Relaxed structures from a DFT study of WF6 adsorbed on fluorinated hexagonal La2O3(0001), with 15.0 F per nm²

They can include metastable forms and reference structures, such as a clean host or a free molecule. Learned potentials proposed many of the starting structures, and made any amorphous part.

A slab (F24La36O45W), relaxed in r2SCAN+rVV10 with the first 45 atoms held:
106
Lattice="11.7859 0 0 -5.893 10.2069 0 0 0 32" pbc="T T F"
O 1.963 1.134 5
O 5.891 1.134 5
O 9.82 1.134 5
O -0.001 4.536 5
O 3.927 4.536 5
O 7.856 4.536 5
O -1.966 7.938 5
O 1.963 7.938 5
O 5.891 7.938 5
La -0.001 2.267 5.603
La 3.928 2.267 5.603
La 7.856 2.267 5.603
La -1.965 5.67 5.603
La 1.963 5.67 5.603
La 5.892 5.67 5.603
La -3.93 9.072 5.603
La -0.001 9.072 5.603
La 3.928 9.072 5.603
O 3.926 0 7.106
O 7.855 0 7.106
O 11.784 0 7.106
O 1.962 3.402 7.106
O 5.891 3.402 7.106
O 9.82 3.402 7.106
O -0.002 6.805 7.106
O 3.926 6.805 7.106
O 7.855 6.805 7.106
La 1.96 1.131 8.585
La 5.888 1.131 8.585
La 9.817 1.131 8.585
La -0.005 4.533 8.585
La 3.924 4.533 8.585
La 7.853 4.533 8.585
La -1.969 7.936 8.585
La 1.96 7.936 8.585
La 5.888 7.936 8.585
O -0.004 2.265 9.241
O 3.924 2.265 9.241
O 7.853 2.265 9.241
O -1.968 5.668 9.241
O 1.96 5.668 9.241
O 5.889 5.668 9.241
O -3.933 9.07 9.241
O -0.004 9.07 9.241
O 3.924 9.07 9.241
O 2.008 1.122 10.948
O -2.036 7.896 10.986
O 5.858 7.985 10.964
O 9.72 1.052 11.117
O 5.892 1.264 11.094
O 3.972 4.522 11.136
O -0.008 4.591 11.116
O 1.979 7.892 11.15
O 7.944 4.472 11.151
La 0.039 2.195 11.736
La 7.874 2.226 11.741
La 3.832 2.257 11.659
La -1.921 5.738 11.722
La 5.977 5.787 11.724
La 3.941 8.988 11.691
La -3.962 9.104 11.711
La -0.093 9.095 11.743
La 1.983 5.618 11.771
O 1.814 3.106 13.128
O 4.404 6.665 13.244
O -4.134 7.274 13.319
O -0.322 7.269 13.305
O -2.144 10.025 13.318
O 0.285 0.07 13.373
O -1.239 2.898 13.545
O 1.266 10.018 13.451
F 6.261 4.381 13.733
F 4.417 2.553 14.073
F 3.747 9.147 14.134
F -2.189 5.369 14.22
F 7.898 2.413 14.297
O 1.835 5.746 14.264
La 2.201 1.237 14.715
La -2.149 7.915 14.694
La 1.704 7.992 14.836
La 0.13 4.26 14.864
La 3.919 4.912 14.855
La 5.886 8.022 14.879
La 10.011 1.162 15.041
La 6.002 1.008 15.131
La 7.83 4.548 15.63
F -3.956 9.261 15.587
F 0.252 2.057 15.839
F -0.235 8.953 15.793
F 2.365 3.488 15.87
F 3.643 7.109 15.918
F 5.808 5.789 15.981
F 8.029 0.177 16.103
F -0.714 6.315 16.137
F -3.674 6.769 16.145
F 3.955 0.841 16.199
F 9.704 3.298 16.235
F 5.191 9.724 16.29
F 6.204 3.061 16.354
F 1.145 7.074 17.401
F 0.438 4.755 17.493
F -1.517 7.773 17.875
F -2.058 5.434 17.985
W -0.413 6.317 18.183
F 0.158 7.456 19.516
F -0.399 5.233 19.67

A slab (F24La36O45W), relaxed in r2SCAN+rVV10 with the first 45 atoms held:
106
Lattice="11.7859 0 0 -5.893 10.2069 0 0 0 32" pbc="T T F"
O 1.963 1.134 5
O 5.891 1.134 5
O 9.82 1.134 5
O -0.001 4.536 5
O 3.927 4.536 5
O 7.856 4.536 5
O -1.966 7.938 5
O 1.963 7.938 5
O 5.891 7.938 5
La -0.001 2.267 5.603
La 3.928 2.267 5.603
La 7.856 2.267 5.603
La -1.965 5.67 5.603
La 1.963 5.67 5.603
La 5.892 5.67 5.603
La -3.93 9.072 5.603
La -0.001 9.072 5.603
La 3.928 9.072 5.603
O 3.926 0 7.106
O 7.855 0 7.106
O 11.784 0 7.106
O 1.962 3.402 7.106
O 5.891 3.402 7.106
O 9.82 3.402 7.106
O -0.002 6.805 7.106
O 3.926 6.805 7.106
O 7.855 6.805 7.106
La 1.96 1.131 8.585
La 5.888 1.131 8.585
La 9.817 1.131 8.585
La -0.005 4.533 8.585
La 3.924 4.533 8.585
La 7.853 4.533 8.585
La -1.969 7.936 8.585
La 1.96 7.936 8.585
La 5.888 7.936 8.585
O -0.004 2.265 9.241
O 3.924 2.265 9.241
O 7.853 2.265 9.241
O -1.968 5.668 9.241
O 1.96 5.668 9.241
O 5.889 5.668 9.241
O -3.933 9.07 9.241
O -0.004 9.07 9.241
O 3.924 9.07 9.241
O 2.002 1.097 10.951
O -2.028 7.91 10.975
O 5.87 7.993 10.973
O 9.684 1.038 11.117
O 5.907 1.271 11.145
O 3.972 4.517 11.139
O 7.946 4.478 11.12
O -0.01 4.572 11.108
O 1.972 7.915 11.161
La 0.018 2.182 11.716
La 3.819 2.252 11.659
La 1.977 5.627 11.75
La -1.911 5.742 11.717
La 5.982 5.779 11.718
La 3.943 8.983 11.694
La -3.932 9.081 11.723
La 7.882 2.279 11.76
La -0.11 9.093 11.781
O 1.734 3.024 13.141
O -0.351 7.175 13.233
O 4.467 6.695 13.254
O -4.1 7.258 13.349
O 0.222 0.039 13.394
O -2.154 10.018 13.371
O -1.349 2.856 13.479
F 6.305 4.282 13.632
O 1.08 9.905 13.663
F 4.3 2.529 14.049
O 1.922 5.709 14.145
F -2.248 5.312 14.191
F 3.603 9.193 14.16
F 7.829 2.279 14.426
La 2.136 1.181 14.711
La 0.129 4.306 14.799
La -2.137 7.746 14.79
La 5.804 8.091 14.768
La 3.981 4.895 14.909
La 1.553 7.862 14.886
La 10.027 1.214 15.029
La 5.803 0.991 15.176
F -3.946 9.114 15.6
La 7.783 4.435 15.657
F 0.244 2.089 15.823
F 2.297 3.585 15.882
F 5.962 5.956 15.871
F -0.184 6.374 15.923
F -0.349 8.963 15.907
F 3.565 7.057 15.958
F 5.706 3.33 16.087
F -1.913 3.478 16.154
F 3.789 0.907 16.284
F 5.191 9.745 16.259
F 8.022 0.204 16.386
F -3.229 6.43 16.443
F 7.794 2.415 17.385
F 6.124 0.651 17.854
F 9.692 1.085 17.897
W 7.935 0.751 18.391
F 1.828 9.125 18.364
F 7.173 1.869 19.63
F 8.803 0.266 19.943

A slab (F24La36O45W), relaxed in r2SCAN+rVV10 with the first 45 atoms held:
106
Lattice="11.7859 0 0 -5.893 10.2069 0 0 0 32" pbc="T T F"
O 1.963 1.134 5
O 5.891 1.134 5
O 9.82 1.134 5
O -0.001 4.536 5
O 3.927 4.536 5
O 7.856 4.536 5
O -1.966 7.938 5
O 1.963 7.938 5
O 5.891 7.938 5
La -0.001 2.267 5.603
La 3.928 2.267 5.603
La 7.856 2.267 5.603
La -1.965 5.67 5.603
La 1.963 5.67 5.603
La 5.892 5.67 5.603
La -3.93 9.072 5.603
La -0.001 9.072 5.603
La 3.928 9.072 5.603
O 3.926 0 7.106
O 7.855 0 7.106
O 11.784 0 7.106
O 1.962 3.402 7.106
O 5.891 3.402 7.106
O 9.82 3.402 7.106
O -0.002 6.805 7.106
O 3.926 6.805 7.106
O 7.855 6.805 7.106
La 1.96 1.131 8.585
La 5.888 1.131 8.585
La 9.817 1.131 8.585
La -0.005 4.533 8.585
La 3.924 4.533 8.585
La 7.853 4.533 8.585
La -1.969 7.936 8.585
La 1.96 7.936 8.585
La 5.888 7.936 8.585
O -0.004 2.265 9.241
O 3.924 2.265 9.241
O 7.853 2.265 9.241
O -1.968 5.668 9.241
O 1.96 5.668 9.241
O 5.889 5.668 9.241
O -3.933 9.07 9.241
O -0.004 9.07 9.241
O 3.924 9.07 9.241
O 2.006 1.103 10.96
O -2.032 7.9 10.973
O 5.879 7.997 10.975
O 9.711 1.04 11.108
O 5.887 1.279 11.117
O 3.96 4.524 11.144
O 7.943 4.477 11.149
O -0.011 4.565 11.123
O 1.982 7.909 11.127
La 7.88 2.243 11.73
La 3.817 2.258 11.677
La 1.969 5.64 11.746
La -1.913 5.745 11.714
La 5.967 5.787 11.712
La 3.939 8.981 11.693
La -3.927 9.087 11.733
La -0.1 9.097 11.745
La 0.021 2.174 11.752
O 1.739 3.013 13.187
O 4.46 6.745 13.249
O -0.293 7.219 13.22
O -4.055 7.194 13.38
O -2.135 10.022 13.377
O -5.568 10.196 13.391
O 1.17 9.936 13.524
O -1.302 2.846 13.559
F 6.178 4.314 13.637
F 4.31 2.552 14.093
F -2.086 5.337 14.21
O 1.952 5.706 14.154
F 3.668 9.226 14.152
F 7.837 2.379 14.277
La 2.169 1.188 14.768
La 0.178 4.292 14.822
La -2.07 7.797 14.775
La 1.614 7.918 14.846
La 5.833 8.139 14.769
La 3.973 4.918 14.916
La 5.917 1 15.114
La 9.941 1.218 15.135
La 7.814 4.559 15.484
F -3.906 9.127 15.631
F 5.961 5.977 15.842
F 0.224 2.108 15.873
F 2.324 3.57 15.922
F -0.118 6.402 15.916
F -0.277 8.992 15.892
F 3.585 7.098 15.964
F 7.951 0.311 16.18
F 6.005 3.209 16.173
F 3.905 0.917 16.288
F 9.613 3.338 16.314
F 5.204 9.778 16.309
F -3.184 6.496 16.411
F 4.345 4.904 17.741
F 6.968 4.841 18.158
F 5.645 7.062 18.42
W 5.477 5.384 19.129
F 5.34 3.676 19.784
F 4.023 5.904 20.109
F 6.574 5.838 20.522

A slab (F24La36O45W), relaxed in r2SCAN+rVV10 with the first 45 atoms held:
106
Lattice="11.7859 0 0 -5.893 10.2069 0 0 0 32" pbc="T T F"
O 1.963 1.134 5
O 5.891 1.134 5
O 9.82 1.134 5
O -0.001 4.536 5
O 3.927 4.536 5
O 7.856 4.536 5
O -1.966 7.938 5
O 1.963 7.938 5
O 5.891 7.938 5
La -0.001 2.267 5.603
La 3.928 2.267 5.603
La 7.856 2.267 5.603
La -1.965 5.67 5.603
La 1.963 5.67 5.603
La 5.892 5.67 5.603
La -3.93 9.072 5.603
La -0.001 9.072 5.603
La 3.928 9.072 5.603
O 3.926 0 7.106
O 7.855 0 7.106
O 11.784 0 7.106
O 1.962 3.402 7.106
O 5.891 3.402 7.106
O 9.82 3.402 7.106
O -0.002 6.805 7.106
O 3.926 6.805 7.106
O 7.855 6.805 7.106
La 1.96 1.131 8.585
La 5.888 1.131 8.585
La 9.817 1.131 8.585
La -0.005 4.533 8.585
La 3.924 4.533 8.585
La 7.853 4.533 8.585
La -1.969 7.936 8.585
La 1.96 7.936 8.585
La 5.888 7.936 8.585
O -0.004 2.265 9.241
O 3.924 2.265 9.241
O 7.853 2.265 9.241
O -1.968 5.668 9.241
O 1.96 5.668 9.241
O 5.889 5.668 9.241
O -3.933 9.07 9.241
O -0.004 9.07 9.241
O 3.924 9.07 9.241
O 2.009 1.098 10.963
O -2.037 7.899 10.977
O 5.878 7.997 10.976
O 9.713 1.04 11.106
O 5.883 1.28 11.112
O 3.956 4.523 11.143
O 7.944 4.478 11.15
O -0.007 4.567 11.118
O 1.984 7.913 11.13
La 7.877 2.24 11.722
La 3.816 2.257 11.683
La 1.969 5.646 11.739
La -1.911 5.745 11.711
La 5.969 5.788 11.706
La 3.945 8.986 11.695
La -0.106 9.103 11.749
La 0.024 2.175 11.752
La -3.931 9.085 11.75
O 1.743 3.011 13.196
O -0.296 7.238 13.229
O 4.463 6.728 13.258
O -4.08 7.149 13.401
O -2.148 10.011 13.373
O -5.585 10.198 13.389
O -1.311 2.864 13.54
O 1.168 9.95 13.525
F 6.135 4.265 13.597
F 4.295 2.532 14.116
O 1.939 5.711 14.145
F -2.058 5.357 14.198
F 3.667 9.213 14.152
F 7.832 2.377 14.254
La 2.158 1.195 14.783
La 0.169 4.303 14.824
La -2.054 7.801 14.794
La 1.614 7.927 14.846
La 5.815 8.113 14.798
La 3.957 4.915 14.89
La 5.93 1.011 15.133
La 9.934 1.226 15.11
La 7.798 4.581 15.395
F -3.916 9.12 15.578
F 0.206 2.128 15.86
F 2.323 3.585 15.937
F 5.926 5.936 15.872
F -0.12 6.413 15.921
F -0.264 9 15.894
F 3.578 7.083 15.955
F 7.965 0.297 16.169
F 6.055 3.218 16.19
F 3.91 0.897 16.287
F 9.586 3.36 16.265
F 5.195 9.801 16.296
F -3.195 6.465 16.4
F 1.599 0.426 17.817
F 6.744 8.1 17.84
F -2.485 8.73 17.883
W -3.965 9.171 18.884
F -5.425 9.603 19.912
F 2.981 0.006 19.97
F -3.633 7.73 19.977
